Relaxed structures from a DFT study of B on Si's site at the C core of the Frank partial of vacancy type in SiC (P63mc)

They can include metastable forms and reference structures, such as a clean host or a free molecule. Learned potentials proposed many of the starting structures, and made any amorphous part.

The defect in the dipole's cell (BC360Si359, charge +1), relaxed in r2SCAN:
720
Lattice="15.9459 -19.0004 0.0069 16.0182 19.0004 0.1043 0 0 12.3107" pbc="T T T"
Si 19.472 -8.435 0.047
C 14.193 -6.48 0.049
Si 10.656 -5.567 0.029
C 21.251 -8.999 0.051
C 19.48 -6.548 0.069
Si 15.981 -5.928 0.066
Si 21.235 -5.867 0.072
C 16.029 -4.057 0.101
C 21.253 -4.001 0.092
C 10.695 -3.701 0.094
Si 17.795 -3.438 0.107
Si 12.515 -3.295 0.09
C 17.875 -1.565 0.147
C 12.592 -1.452 0.131
Si 21.361 -0.914 0.148
C 9.03 2.866 0.119
Si 21.253 3.991 0.145
Si 16.042 4.058 0.15
C 10.696 5.61 0.115
Si 7.115 5.745 0.067
C 16.013 5.93 0.121
C 21.278 5.852 0.105
Si 12.467 6.379 0.117
Si 17.774 6.572 0.114
C 7.127 7.649 0.064
C 12.47 8.253 0.095
C 17.768 8.463 0.089
Si 10.661 8.681 0.086
Si 15.992 9.078 0.09
C 10.662 10.56 0.064
Si 16.138 -0.934 0.156
C 16.138 0.93 0.188
Si 14.41 1.553 0.201
Si 19.546 1.551 0.219
C 14.303 3.409 0.158
C 19.496 3.422 0.154
Si 10.762 3.768 0.153
C 11.126 0.769 0.28
C 21.28 0.915 0.302
Si 9.379 1.072 0.274
Si 6.333 0.235 1.237
C 25.259 0.461 1.344
C 7.967 -3.338 1.403
C 2.619 -2.905 1.445
Si 4.443 -2.319 1.421
C 4.487 -0.363 1.354
Si 0.784 0.324 1.427
C 16.782 -16.753 1.471
C 18.617 -14.201 1.521
C 13.233 -14.035 1.5
Si 15.03 -13.485 1.513
Si 20.403 -13.519 1.549
C 15.041 -11.567 1.542
C 9.731 -11.094 1.518
Si 13.285 -10.818 1.536
C 7.943 -8.384 1.501
Si 11.513 -8.142 1.54
C 6.154 -5.684 1.479
Si 7.958 -5.236 1.46
Si 24.229 -1.104 1.537
C 30.891 -0.306 1.538
Si 27.185 0.533 1.478
C 6.361 2.28 1.483
Si 2.661 2.878 1.472
C 20.4 -11.591 1.574
Si 18.605 -10.996 1.561
C 18.597 -9.097 1.58
C 13.264 -8.924 1.554
C 23.924 -8.751 1.6
Si 16.828 -8.455 1.576
Si 22.117 -8.308 1.595
C 16.843 -6.565 1.601
C 22.117 -6.44 1.608
C 11.517 -6.258 1.561
Si 18.61 -5.937 1.611
Si 13.333 -5.813 1.583
Si 23.864 -5.713 1.599
C 18.646 -4.064 1.639
C 13.384 -3.953 1.621
C 23.844 -3.893 1.596
Si 15.175 -3.411 1.64
Si 20.397 -3.406 1.639
Si 9.78 -2.988 1.615
Si 25.497 -2.978 1.591
C 29.107 -2.934 1.565
C 27.366 2.523 1.562
Si 29.186 3.029 1.575
Si 8.044 3.301 1.631
Si 23.88 3.802 1.576
C 8.032 5.207 1.613
C 23.934 5.649 1.588
Si 25.755 6.007 1.601
Si 9.78 6.098 1.646
Si 20.418 6.509 1.642
C 9.797 7.978 1.627
Si 7.981 8.373 1.605
C 15.123 8.42 1.633
C 20.418 8.391 1.62
Si 23.994 8.725 1.608
Si 13.331 8.942 1.63
Si 18.655 9.075 1.624
C 13.318 10.84 1.607
C 18.639 10.973 1.605
Si 11.51 11.297 1.601
Si 22.197 11.41 1.603
Si 16.855 11.631 1.603
C 11.494 13.212 1.588
C 16.836 13.553 1.582
Si 13.214 14.087 1.58
Si 18.631 14.167 1.577
Si 14.967 16.754 1.554
C 15.25 -1.548 1.677
C 20.492 -1.545 1.681
Si 13.515 -0.906 1.681
Si 18.734 -0.937 1.689
C 18.702 0.927 1.748
Si 16.968 1.563 1.728
C 11.68 3.293 1.692
C 16.9 3.439 1.693
C 22.095 3.36 1.688
Si 13.418 3.983 1.691
Si 18.647 4.056 1.688
C 13.372 5.834 1.661
C 18.643 5.932 1.656
Si 15.129 6.535 1.656
C 13.586 0.929 1.751
Si 11.853 1.477 1.789
Si 22.171 1.515 1.879
C 9.711 -1.198 2.073
C 8.662 -0.277 2.351
C 7.199 -0.612 2.661
Si 24.481 1.277 2.83
Si 7.13 -2.565 2.911
Si 3.554 0.303 2.926
C 14.04 -16.69 3.005
Si 15.871 -16.096 3.015
C 15.913 -14.171 3.048
Si 12.382 -13.294 3.044
Si 8.846 -7.849 3.04
C 8.828 -5.948 3.018
Si 5.294 -4.97 3.01
C 5.311 -3.034 2.974
C 1.714 -0.327 2.957
C 28.059 -0.269 3.039
C 3.587 2.234 3.002
Si 5.401 2.908 3.03
Si 17.71 -13.554 3.063
C 17.716 -11.636 3.093
C 12.383 -11.379 3.07
Si 15.94 -10.966 3.087
Si 21.263 -10.887 3.121
Si 10.637 -10.565 3.06
C 15.933 -9.069 3.107
C 21.252 -9 3.128
C 10.599 -8.672 3.072
Si 14.175 -8.357 3.097
Si 19.472 -8.435 3.125
Si 24.797 -8.043 3.14
C 14.19 -6.474 3.12
C 19.48 -6.548 3.147
C 24.799 -6.173 3.137
Si 15.979 -5.925 3.141
Si 21.235 -5.867 3.15
Si 10.655 -5.564 3.095
Si 26.52 -5.269 3.133
C 10.699 -3.691 3.147
Si 22.991 -3.318 3.134
C 26.492 -3.34 3.127
Si 28.156 -2.334 3.099
C 23.156 -1.422 3.108
Si 29.957 0.357 3.073
C 24.7 3.095 3.093
Si 26.544 3.328 3.111
C 5.384 4.867 3.08
C 26.602 5.251 3.136
Si 7.117 5.743 3.142
Si 23.076 6.331 3.139
C 7.127 7.648 3.14
C 23.077 8.206 3.146
C 10.662 10.56 3.142
C 21.3 10.844 3.145
C 15.972 10.98 3.146
Si 14.173 11.552 3.142
Si 19.531 11.578 3.142
C 14.144 13.492 3.122
C 19.514 13.495 3.121
Si 15.924 14.186 3.118
C 15.898 16.116 3.096
Si 17.719 16.746 3.086
C 16.025 -4.053 3.174
C 21.253 -4.001 3.169
Si 17.792 -3.437 3.181
Si 12.538 -3.326 3.171
C 17.864 -1.563 3.218
C 12.679 -1.498 3.245
Si 16.122 -0.934 3.223
Si 21.361 -0.914 3.225
C 8.989 2.886 3.201
C 14.297 3.409 3.237
C 19.496 3.422 3.231
Si 10.746 3.749 3.226
Si 21.253 3.991 3.222
Si 16.038 4.057 3.227
C 10.695 5.601 3.19
C 16.012 5.929 3.199
C 21.278 5.852 3.183
Si 12.464 6.376 3.195
Si 17.774 6.571 3.191
C 12.469 8.252 3.172
C 17.769 8.462 3.168
Si 10.661 8.681 3.163
Si 21.321 8.954 3.156
Si 15.992 9.077 3.167
Si 10.991 -0.843 3.34
C 16.131 0.93 3.266
Si 14.4 1.551 3.281
Si 19.546 1.551 3.297
C 11.035 0.934 3.361
C 21.28 0.916 3.379
Si 9.235 1.079 3.5
Si 6.304 0.217 4.319
C 4.473 -0.367 4.44
C 25.259 0.461 4.422
C 16.782 -16.753 4.548
Si 7.964 -5.234 4.541
C 7.987 -3.326 4.487
C 2.615 -2.907 4.526
Si 4.438 -2.323 4.503
Si 0.782 0.324 4.506
Si 2.66 2.878 4.549
C 18.617 -14.201 4.598
C 13.233 -14.035 4.578
Si 15.03 -13.485 4.591
Si 20.404 -13.519 4.626
C 15.041 -11.566 4.62
C 9.731 -11.094 4.596
Si 18.606 -10.996 4.639
Si 13.285 -10.817 4.613
C 13.264 -8.922 4.63
C 7.944 -8.384 4.58
Si 11.512 -8.14 4.616
C 11.515 -6.255 4.635
C 6.158 -5.679 4.556
C 29.107 -2.934 4.644
Si 24.229 -1.104 4.614
C 30.89 -0.306 4.616
Si 27.185 0.533 4.555
C 6.347 2.276 4.558
C 27.366 2.523 4.64
Si 14.967 16.754 4.633
C 20.401 -11.591 4.651
C 18.596 -9.096 4.657
C 23.924 -8.752 4.677
Si 16.828 -8.454 4.652
Si 22.117 -8.308 4.672
C 16.841 -6.564 4.677
C 22.117 -6.44 4.686
Si 18.609 -5.937 4.688
Si 13.336 -5.824 4.664
Si 23.864 -5.713 4.676
C 18.644 -4.063 4.714
C 13.391 -3.972 4.707
C 23.844 -3.893 4.673
Si 15.18 -3.416 4.72
Si 20.396 -3.405 4.715
Si 9.807 -3.012 4.69
Si 25.497 -2.978 4.668
Si 29.186 3.029 4.653
Si 8.03 3.316 4.717
Si 23.88 3.802 4.654
C 8.028 5.218 4.697
C 23.934 5.649 4.666
C 13.374 5.841 4.739
C 18.643 5.931 4.734
Si 25.755 6.007 4.679
Si 9.78 6.096 4.723
Si 15.13 6.538 4.734
Si 20.417 6.508 4.72
C 9.798 7.976 4.704
Si 7.982 8.371 4.682
C 15.124 8.422 4.711
C 20.417 8.39 4.7
Si 23.994 8.725 4.686
Si 13.331 8.942 4.708
Si 18.655 9.075 4.703
C 13.318 10.84 4.685
C 18.638 10.972 4.686
Si 11.509 11.297 4.679
Si 22.199 11.411 4.681
Si 16.855 11.63 4.682
C 11.494 13.212 4.666
C 16.835 13.553 4.661
Si 13.214 14.087 4.658
Si 18.629 14.166 4.656
C 15.273 -1.551 4.765
C 20.489 -1.544 4.756
Si 13.551 -0.912 4.789
Si 18.731 -0.937 4.763
C 13.567 0.928 4.826
C 18.701 0.927 4.824
Si 16.966 1.562 4.803
C 11.683 3.323 4.782
C 16.899 3.438 4.769
C 22.095 3.36 4.766
Si 13.418 3.993 4.771
Si 18.646 4.056 4.765
C 9.929 -1.176 4.933
Si 11.834 1.514 4.883
Si 22.172 1.515 4.957
C 8.772 -0.125 5.175
C 7.3 -0.573 5.677
Si 24.481 1.277 5.908
C 5.338 -3.007 6.05
Si 7.171 -2.527 5.982
C 1.711 -0.326 6.037
Si 3.55 0.303 6.006
C 14.04 -16.69 6.083
Si 15.871 -16.096 6.093
C 15.913 -14.171 6.125
Si 17.711 -13.555 6.141
Si 12.382 -13.293 6.122
C 12.384 -11.378 6.148
Si 10.637 -10.564 6.138
C 10.6 -8.67 6.149
Si 8.846 -7.848 6.119
C 8.831 -5.947 6.098
Si 5.307 -4.955 6.087
C 28.059 -0.269 6.117
C 3.584 2.235 6.081
Si 5.397 2.908 6.107
C 17.716 -11.636 6.171
Si 15.941 -10.966 6.164
Si 21.263 -10.886 6.199
C 15.934 -9.07 6.185
C 21.251 -8.999 6.206
Si 14.177 -8.361 6.176
Si 19.471 -8.435 6.202
Si 24.797 -8.043 6.217
C 14.193 -6.482 6.201
C 19.479 -6.547 6.224
C 24.798 -6.173 6.214
Si 15.981 -5.928 6.219
Si 21.235 -5.867 6.227
Si 10.658 -5.568 6.176
Si 26.519 -5.27 6.211
C 21.252 -4.001 6.246
C 10.704 -3.7 6.231
Si 22.991 -3.318 6.211
C 26.492 -3.34 6.204
Si 28.156 -2.334 6.177
C 23.155 -1.421 6.184
Si 29.957 0.357 6.152
C 24.7 3.095 6.171
Si 26.545 3.328 6.189
C 5.383 4.868 6.158
C 26.602 5.251 6.213
Si 7.115 5.748 6.223
Si 23.076 6.332 6.216
C 7.126 7.651 6.22
C 23.077 8.207 6.224
C 17.768 8.463 6.247
Si 10.66 8.68 6.241
Si 21.321 8.956 6.234
Si 15.992 9.078 6.246
C 10.662 10.56 6.22
C 21.302 10.847 6.223
C 15.972 10.98 6.225
Si 14.173 11.552 6.22
Si 19.535 11.583 6.22
C 14.144 13.493 6.2
C 19.524 13.505 6.198
Si 15.924 14.186 6.197
C 15.898 16.116 6.175
Si 17.719 16.747 6.166
C 16.029 -4.056 6.253
Si 17.795 -3.438 6.26
Si 12.547 -3.335 6.255
C 17.874 -1.564 6.298
C 12.694 -1.508 6.335
Si 16.137 -0.934 6.306
Si 21.36 -0.914 6.301
C 16.13 0.93 6.341
C 8.99 2.865 6.276
C 14.298 3.411 6.313
C 19.496 3.422 6.308
Si 10.74 3.752 6.31
Si 21.253 3.991 6.3
Si 16.039 4.058 6.304
C 10.691 5.604 6.271
C 16.013 5.93 6.277
C 21.278 5.852 6.261
Si 12.462 6.377 6.273
Si 17.774 6.571 6.27
C 12.469 8.253 6.251
Si 10.992 -0.868 6.424
C 11.046 0.92 6.45
Si 14.398 1.553 6.354
Si 19.546 1.551 6.373
C 21.28 0.915 6.456
Si 9.232 1.036 6.567
Si 6.336 0.243 7.392
C 4.489 -0.357 7.509
C 25.259 0.461 7.499
C 16.782 -16.753 7.627
C 6.164 -5.672 7.633
Si 7.968 -5.225 7.619
C 7.997 -3.314 7.566
C 2.625 -2.902 7.602
Si 4.452 -2.309 7.579
Si 0.783 0.324 7.585
Si 27.185 0.533 7.633
C 6.35 2.285 7.638
Si 2.66 2.879 7.628
C 18.617 -14.201 7.677
C 13.233 -14.034 7.656
Si 15.03 -13.485 7.669
Si 20.403 -13.519 7.704
C 15.041 -11.567 7.697
C 20.401 -11.591 7.73
C 9.731 -11.093 7.674
Si 18.606 -10.996 7.717
Si 13.285 -10.817 7.691
C 18.597 -9.096 7.735
C 13.265 -8.924 7.709
Si 16.828 -8.455 7.731
C 7.945 -8.381 7.658
Si 22.117 -8.307 7.75
Si 11.513 -8.141 7.696
C 11.518 -6.256 7.716
Si 13.339 -5.829 7.745
Si 25.496 -2.978 7.745
C 29.107 -2.934 7.721
Si 24.228 -1.104 7.691
C 30.89 -0.306 7.694
C 27.366 2.523 7.717
Si 29.186 3.029 7.731
Si 23.88 3.803 7.731
C 23.934 5.65 7.743
C 11.494 13.212 7.743
C 16.839 13.555 7.739
Si 13.214 14.087 7.736
Si 18.635 14.172 7.733
Si 14.967 16.755 7.711
C 23.923 -8.751 7.755
C 16.842 -6.565 7.756
C 22.116 -6.44 7.763
Si 18.609 -5.937 7.766
Si 23.864 -5.713 7.754
C 18.645 -4.064 7.793
C 13.399 -3.979 7.787
C 23.843 -3.892 7.751
Si 15.186 -3.418 7.799
Si 20.397 -3.406 7.794
Si 9.815 -3.014 7.78
C 15.285 -1.553 7.845
C 20.493 -1.545 7.834
Si 18.736 -0.938 7.843
Si 8.037 3.31 7.788
C 16.901 3.439 7.846
C 22.095 3.36 7.843
Si 13.419 3.994 7.848
Si 18.648 4.056 7.843
C 8.03 5.214 7.776
C 13.375 5.842 7.816
C 18.644 5.932 7.812
Si 25.755 6.008 7.756
Si 9.779 6.097 7.802
Si 15.13 6.538 7.811
Si 20.418 6.51 7.798
C 9.797 7.978 7.784
Si 7.982 8.373 7.761
C 15.124 8.422 7.789
C 20.418 8.393 7.778
Si 23.995 8.727 7.764
Si 13.33 8.942 7.785
Si 18.656 9.077 7.781
C 13.318 10.84 7.763
C 18.64 10.976 7.763
Si 11.509 11.297 7.756
Si 22.201 11.416 7.758
Si 16.857 11.633 7.759
Si 13.565 -0.913 7.867
C 13.578 0.928 7.904
C 18.703 0.927 7.9
Si 16.969 1.563 7.878
C 11.686 3.321 7.861
C 9.944 -1.178 8.005
Si 11.844 1.51 7.958
Si 22.171 1.515 8.034
C 8.775 -0.079 8.223
C 7.294 -0.552 8.766
Si 24.48 1.277 8.985
C 5.348 -2.999 9.128
Si 7.183 -2.507 9.061
C 1.718 -0.324 9.114
Si 3.562 0.307 9.082
C 14.04 -16.69 9.161
Si 15.871 -16.096 9.171
C 15.913 -14.171 9.203
Si 17.71 -13.554 9.219
Si 12.382 -13.293 9.199
C 17.716 -11.636 9.249
C 12.384 -11.379 9.226
Si 15.941 -10.966 9.242
Si 10.637 -10.564 9.216
C 10.6 -8.67 9.228
Si 8.848 -7.844 9.197
C 8.835 -5.939 9.176
Si 5.313 -4.946 9.165
C 28.058 -0.269 9.195
Si 29.957 0.357 9.229
C 3.588 2.237 9.16
Si 5.402 2.91 9.186
C 24.7 3.095 9.249
C 5.384 4.868 9.237
Si 17.723 16.75 9.242
Si 21.263 -10.887 9.277
C 15.934 -9.071 9.263
C 21.251 -9 9.284
Si 14.177 -8.361 9.256
Si 19.472 -8.435 9.28
Si 24.797 -8.042 9.295
C 14.193 -6.481 9.283
C 19.48 -6.548 9.302
C 24.798 -6.172 9.292
Si 15.981 -5.928 9.299
Si 21.235 -5.867 9.305
Si 10.663 -5.563 9.259
Si 26.519 -5.269 9.288
C 16.029 -4.057 9.334
C 21.252 -4.001 9.324
C 10.715 -3.691 9.318
Si 17.796 -3.438 9.34
Si 12.558 -3.336 9.332
Si 22.991 -3.318 9.289
C 26.492 -3.339 9.282
Si 28.155 -2.333 9.255
C 23.156 -1.421 9.263
Si 26.544 3.328 9.266
C 26.602 5.251 9.291
Si 7.116 5.745 9.3
C 21.278 5.852 9.338
Si 23.076 6.332 9.294
Si 17.775 6.572 9.347
C 7.127 7.649 9.299
C 23.077 8.207 9.301
C 12.469 8.252 9.329
C 17.769 8.464 9.323
Si 10.661 8.682 9.319
Si 21.322 8.959 9.312
Si 15.993 9.079 9.323
C 10.662 10.561 9.297
C 21.304 10.851 9.301
C 15.973 10.981 9.302
Si 14.173 11.553 9.297
Si 19.538 11.587 9.297
C 14.145 13.494 9.277
C 19.529 13.509 9.276
Si 15.926 14.188 9.274
C 15.9 16.118 9.252
C 17.878 -1.565 9.378
C 12.712 -1.509 9.407
Si 16.142 -0.935 9.386
Si 21.361 -0.915 9.38
C 16.139 0.93 9.417
Si 14.412 1.556 9.427
C 9 2.864 9.354
C 14.302 3.412 9.389
C 19.496 3.422 9.386
Si 10.745 3.749 9.387
Si 21.253 3.991 9.378
Si 16.042 4.059 9.381
C 10.694 5.602 9.351
C 16.014 5.931 9.354
Si 12.464 6.377 9.35
Si 11.014 -0.877 9.491
C 11.064 0.911 9.528
C 21.28 0.915 9.534
Si 19.546 1.551 9.451
Si 9.254 1.036 9.628
Si 6.353 0.233 10.475
C 8.023 -3.283 10.645
C 4.498 -0.357 10.589
C 25.259 0.461 10.577
C 16.782 -16.752 10.704
C 13.233 -14.034 10.733
Si 15.03 -13.485 10.746
C 7.945 -8.382 10.734
C 6.173 -5.661 10.711
Si 7.981 -5.21 10.698
C 2.625 -2.901 10.678
Si 4.452 -2.309 10.655
Si 0.785 0.325 10.661
Si 27.185 0.533 10.711
C 6.358 2.284 10.718
Si 2.661 2.879 10.706
C 18.617 -14.201 10.754
Si 20.403 -13.519 10.782
C 15.041 -11.567 10.775
C 20.401 -11.591 10.807
C 9.731 -11.094 10.751
Si 18.605 -10.996 10.795
Si 13.285 -10.818 10.769
C 18.597 -9.097 10.813
C 13.264 -8.924 10.788
C 23.923 -8.751 10.833
Si 16.828 -8.455 10.809
Si 22.117 -8.307 10.828
Si 11.513 -8.141 10.774
C 16.843 -6.566 10.834
C 22.117 -6.44 10.841
C 11.517 -6.255 10.797
Si 18.609 -5.937 10.844
Si 13.336 -5.823 10.827
Si 23.864 -5.712 10.832
C 23.843 -3.892 10.829
Si 25.496 -2.978 10.823
C 29.107 -2.934 10.798
Si 24.229 -1.104 10.77
C 30.891 -0.305 10.771
C 27.366 2.523 10.795
Si 29.186 3.029 10.808
Si 23.88 3.802 10.809
C 23.934 5.649 10.821
Si 25.755 6.007 10.834
Si 7.981 8.373 10.839
Si 23.995 8.726 10.841
C 13.318 10.84 10.84
C 18.64 10.976 10.839
Si 11.51 11.298 10.834
Si 22.206 11.42 10.836
Si 16.857 11.633 10.836
C 11.494 13.212 10.821
C 16.839 13.556 10.816
Si 13.214 14.088 10.813
Si 18.635 14.173 10.81
Si 14.968 16.755 10.787
C 18.646 -4.064 10.872
C 13.391 -3.971 10.874
Si 15.182 -3.419 10.881
Si 20.397 -3.406 10.872
Si 9.847 -2.986 10.884
C 15.287 -1.555 10.926
C 20.493 -1.545 10.914
Si 13.572 -0.912 10.939
Si 18.736 -0.938 10.923
Si 8.04 3.308 10.859
C 11.69 3.312 10.943
C 16.901 3.439 10.924
C 22.095 3.36 10.921
Si 13.427 3.991 10.926
Si 18.648 4.056 10.921
C 8.032 5.211 10.855
C 13.375 5.839 10.894
C 18.644 5.932 10.889
Si 9.78 6.099 10.878
Si 15.131 6.537 10.889
Si 20.418 6.509 10.875
C 9.797 7.978 10.861
C 15.124 8.422 10.866
C 20.418 8.392 10.853
Si 13.331 8.943 10.863
Si 18.656 9.077 10.857
C 13.602 0.93 10.973
C 18.703 0.927 10.98
Si 11.875 1.503 11.025
Si 16.97 1.563 10.959
Si 22.171 1.514 11.112
C 10.043 -1.147 11.197
C 8.811 -0.117 11.338
C 7.303 -0.565 11.863
Si 7.173 -2.521 12.142
Si 24.48 1.277 12.063
C 14.04 -16.69 12.238
Si 15.871 -16.096 12.248
Si 5.309 -4.951 12.243
C 5.339 -3.004 12.202
B 11.22 -0.732 12.2
C 1.717 -0.325 12.19
Si 3.56 0.304 12.157
C 3.589 2.235 12.237
C 15.913 -14.171 12.281
Si 17.71 -13.555 12.296
Si 12.382 -13.294 12.277
C 17.716 -11.636 12.326
C 12.383 -11.379 12.303
Si 15.94 -10.966 12.32
Si 10.637 -10.565 12.294
C 15.934 -9.07 12.341
C 10.599 -8.672 12.305
Si 14.176 -8.36 12.334
Si 8.846 -7.848 12.273
C 8.83 -5.948 12.253
Si 28.156 -2.334 12.332
C 23.157 -1.421 12.341
C 28.059 -0.269 12.272
Si 29.957 0.357 12.306
Si 5.403 2.908 12.263
C 24.7 3.095 12.326
Si 26.544 3.328 12.344
C 5.384 4.867 12.315
C 15.899 16.117 12.329
Si 17.721 16.749 12.318
Si 21.263 -10.886 12.354
Si 24.797 -8.042 12.373
C 24.799 -6.172 12.37
Si 26.52 -5.269 12.366
Si 22.991 -3.318 12.367
C 26.492 -3.34 12.359
C 26.602 5.251 12.368
Si 23.076 6.332 12.371
C 23.077 8.207 12.378
Si 21.322 8.957 12.387
C 21.303 10.848 12.374
C 15.973 10.98 12.379
Si 14.173 11.552 12.374
Si 19.536 11.584 12.374
C 14.145 13.493 12.355
C 19.525 13.506 12.352
Si 15.925 14.187 12.35
